DFT results

r2SCAN predicts that amorphous Ta40W40Si20 (remark: a learned potential made the glass) has a vibrational specific heat (harmonic, T = 500 K) of 0.160 kJ/(kg K) and a vibrational specific heat (harmonic, T = 600 K) of 0.161 kJ/(kg K). r2SCAN+rVV10 predicts that non-crystalline Ge0.21As0.19Sb0.22Se0.38 (remark: a learned potential made the glass) has a vibrational specific heat (harmonic, T = 100 K) of 0.207 kJ/(kg K), a vibrational specific heat (harmonic, T = 150 K) of 0.244 kJ/(kg K), a vibrational specific heat (harmonic, T = 200 K) of 0.262 kJ/(kg K), a vibrational specific heat (harmonic, T = 250 K) of 0.271 kJ/(kg K), a vibrational specific heat (harmonic, T = 300 K) of 0.276 kJ/(kg K) and a vibrational specific heat (harmonic, T = 400 K) of 0.282 kJ/(kg K). r2SCAN predicts that a-Fe0.74Ta0.1Si0.16 (remark: a learned potential made the glass) has a vibrational specific heat (harmonic, T = 100 K) of 0.204 kJ/(kg K), a vibrational specific heat (harmonic, T = 150 K) of 0.278 kJ/(kg K), a vibrational specific heat (harmonic, T = 200 K) of 0.318 kJ/(kg K), a vibrational specific heat (harmonic, T = 250 K) of 0.341 kJ/(kg K), a vibrational specific heat (harmonic, T = 300 K) of 0.354 kJ/(kg K) and a vibrational specific heat (harmonic, T = 400 K) of 0.369 kJ/(kg K). r2SCAN+rVV10 gives non-crystalline Si0.67La0.2Zr0.13O1.9 (remark: a learned potential made the glass) a vibrational specific heat (harmonic, T = 100 K) of 0.215 kJ/(kg K), a vibrational specific heat (harmonic, T = 150 K) of 0.321 kJ/(kg K), a vibrational specific heat (harmonic, T = 200 K) of 0.407 kJ/(kg K), a vibrational specific heat (harmonic, T = 250 K) of 0.476 kJ/(kg K), a vibrational specific heat (harmonic, T = 300 K) of 0.532 kJ/(kg K) and a vibrational specific heat (harmonic, T = 400 K) of 0.614 kJ/(kg K). r2SCAN+rVV10 predicts that non-crystalline Si0.5Ca0.27Al0.23O1.615 (remark: a learned potential made the glass) has a vibrational specific heat (harmonic, T = 500 K) of 0.939 kJ/(kg K) and a vibrational specific heat (harmonic, T = 600 K) of 0.991 kJ/(kg K). r2SCAN+rVV10 gives non-crystalline SiBOxNy (Si:B = 89:11, O:N = 38:62) (remark: a learned potential made the glass) a vibrational specific heat (harmonic, T = 500 K) of 0.982 kJ/(kg K) and a vibrational specific heat (harmonic, T = 600 K) of 1.06 kJ/(kg K). r2SCAN+rVV10 predicts that amorphous As11Te89 (remark: a learned potential made the glass) has a vibrational specific heat (harmonic, T = 500 K) of 0.203 kJ/(kg K) and a vibrational specific heat (harmonic, T = 600 K) of 0.204 kJ/(kg K). r2SCAN+rVV10 gives amorphous Si93Zr7 oxynitride with 87% N (remark: a learned potential made the glass) a vibrational specific heat (harmonic, T = 500 K) of 0.883 kJ/(kg K) and a vibrational specific heat (harmonic, T = 600 K) of 0.947 kJ/(kg K). r2SCAN predicts that a-W0.5Nb0.32Ni0.18 (remark: a learned potential made the glass; some cells are partly ordered) has a vibrational specific heat (harmonic, T = 500 K) of 0.185 kJ/(kg K) and a vibrational specific heat (harmonic, T = 600 K) of 0.186 kJ/(kg K). r2SCAN+rVV10 gives non-crystalline Sn0.42Ga0.38Zn0.2O1.61 (remark: a learned potential made the glass) a vibrational specific heat (harmonic, T = 500 K) of 0.504 kJ/(kg K) and a vibrational specific heat (harmonic, T = 600 K) of 0.521 kJ/(kg K). r2SCAN+rVV10 predicts that non-crystalline Hf0.55Ta0.27Si0.18O2.135 (remark: a learned potential made the glass) has a vibrational specific heat (harmonic, T = 100 K) of 0.128 kJ/(kg K), a vibrational specific heat (harmonic, T = 150 K) of 0.189 kJ/(kg K), a vibrational specific heat (harmonic, T = 200 K) of 0.237 kJ/(kg K), a vibrational specific heat (harmonic, T = 250 K) of 0.274 kJ/(kg K), a vibrational specific heat (harmonic, T = 300 K) of 0.303 kJ/(kg K) and a vibrational specific heat (harmonic, T = 400 K) of 0.341 kJ/(kg K). r2SCAN+rVV10 gives non-crystalline Zr0.63Si0.31Hf0.06O2 (remark: a learned potential made the glass) a vibrational specific heat (harmonic, T = 500 K) of 0.590 kJ/(kg K) and a vibrational specific heat (harmonic, T = 600 K) of 0.616 kJ/(kg K). r2SCAN gives a-Fe–Ni–P (50 at.% Fe, 25 at.% Ni and 25 at.% P) (remark: a learned potential made the glass) a vibrational specific heat (harmonic, T = 500 K) of 0.477 kJ/(kg K) and a vibrational specific heat (harmonic, T = 600 K) of 0.482 kJ/(kg K). r2SCAN predicts that a-Ni0.81B0.19 (remark: a learned potential made the glass) has a vibrational specific heat (harmonic, T = 500 K) of 0.476 kJ/(kg K) and a vibrational specific heat (harmonic, T = 600 K) of 0.484 kJ/(kg K). r2SCAN+rVV10 predicts that amorphous Si92B8 oxide (remark: a learned potential made the glass; the cells have voids) has a vibrational specific heat (harmonic, T = 100 K) of 0.262 kJ/(kg K), a vibrational specific heat (harmonic, T = 150 K) of 0.412 kJ/(kg K), a vibrational specific heat (harmonic, T = 200 K) of 0.539 kJ/(kg K), a vibrational specific heat (harmonic, T = 250 K) of 0.647 kJ/(kg K), a vibrational specific heat (harmonic, T = 300 K) of 0.739 kJ/(kg K) and a vibrational specific heat (harmonic, T = 400 K) of 0.883 kJ/(kg K). r2SCAN+rVV10 predicts that non-crystalline Si0.77K0.23O1.655 (remark: a learned potential made the glass) has a vibrational specific heat (harmonic, T = 100 K) of 0.305 kJ/(kg K), a vibrational specific heat (harmonic, T = 150 K) of 0.444 kJ/(kg K), a vibrational specific heat (harmonic, T = 200 K) of 0.557 kJ/(kg K), a vibrational specific heat (harmonic, T = 250 K) of 0.652 kJ/(kg K), a vibrational specific heat (harmonic, T = 300 K) of 0.731 kJ/(kg K) and a vibrational specific heat (harmonic, T = 400 K) of 0.851 kJ/(kg K).